With DFT-r2SCAN, we obtain for an In atom (bonded to 5 O; 3.71 Å from the defect) at interstitial H (charge -1; as a hydroxyl; nearest metals In at 2.8 Å, In at 2.9 Å, Ga at 2.9 Å, In at 3.0 Å and In at 3.1 Å) in amorphous In-Ga oxide (In:Ga = 2:1) (remark: not checked against measurements; a learned potential made the glass; metals trap two of the electrons, and in HSE06 such forms are almost never as stable as charge +1; includes a lasting rearrangement of the glass; without the cell's charged background, about 0.2 eV higher per unit of positive charge; with the core hole its sign may differ) an initial-state In 1s core-level shift (CLS) from the mean In binding energy in the defect-free film of 0.29 eV and an In 1s BE shift (initial state only, same atom, defective minus pristine) of 0.26 eV.
Calculations on a Ge–vacancy defect pair (GeZr–VO) in monoclinic zirconia (P21/c) (charge state -1, total spin 1/2, O site with CN = 3 (avg. O–Zr 2.09 Å), point group ≈ C1) with DD-PBE0 on HSE06 geometries yield an integrated spin density summed over all Ge sites of 0.44 electrons, an integrated spin density summed over all O sites of 0.27 electrons and an integrated spin density summed over all Zr sites of 0.29 electrons.
Calculations on Tc on the In site (TcIn) in c-indium oxide (charge +3, spin 1/2, on the In site with 6 O at a mean 2.19 Å, about C2 symmetry, nucleus: In with 6 O at 2.10 to 2.39 Å, 3.92 Å from the atom with the most spin, mean of 2 alike) with r2SCAN on HSE06 geometries (remark: the sign means little, as η is near 1) yield an e²Qq/h of ¹¹⁵In of -170 MHz.
With r2SCAN+rVV10, we obtain for SiH2(NEt2)2 adsorbed on bare hexagonal La2O3(0001) (associative (non-dissociative) adsorption at 0.62 nm⁻²) a net charge of the adsorbed species by Bader partitioning of 0.06 e and an adsorbate-induced shift of the vacuum level of -0.14 eV.